Task: estimate the RPBE at r²SCAN's lattice result for O at an interstitial site (Oᵢ) in alpha-GaN (charge -2, C3v symmetry).
Answer: mean distance from O to 3 Ga neighbours (for the defect's O) 1.923 Å